3C-silicon carbide in F-43m, boron-on-carbon substitution, 3C polytype, charge 0, spin 1/2, about C1 symmetry, nucleus: C with 4 Si at 1.88 to 1.90 Å, 3.12 Å from the atom with the most spin by HSE06 → smallest-magnitude principal component of the carbon-13 HFC tensor 5.86 MHz, ¹³C hyperfine tensor eigenvalue with the second-largest absolute value 6.10 MHz, largest-magnitude principal component of the carbon-13 HFC tensor 25.8 MHz, core contribution to A_iso(¹³C) -7.14 MHz